The point defect Bi_S in indium sulfide (R-3c) (1 in every 18 substituted) was studied in MACE-MPA-0 (machine-learned potential), where its ΔE_sub equals 1.77 eV.
The point defect Ga_Si in SrZnSi (P63/mmc) (1 in every 8 substituted) was studied in r2SCAN, where its ΔE_sub equals 0.39 eV.
Manganese-site vanadium in LaMnSiN (P4/nmm) (1 in every 8 substituted) was studied in PET-OMat-S (machine-learned potential), where its ΔE_sub equals 0.39 eV.
Within r2SCAN, the point defect Ti_V in Ag2VAsO6 (P-1) (1 in every 4 substituted) is found to have a ΔE_sub of -0.38 eV.